Compound; Symmetry; System; Method; γ_surf [J/m²]
(11-20) rhombohedral ordered LaTe0.75S0.25 surface; R-3m; 8.7 Å film; DFT-PBEsol; 0.85
monoclinic Ta3NbV intermetallic; C2/m; (010) slab, 4.5 Å film; SevenNet-0 (machine-learned potential); 2.28